DFT results

DFT-PBEsol run on Fe3Ti2Si (space group P-3m1) finished: longitudinal sound velocity v_l (polycrystalline) = 7.796 km s⁻¹, transverse sound velocity v_t of the polycrystalline aggregate = 4.494 km s⁻¹, Debye temperature from elastic constants = 657.3 K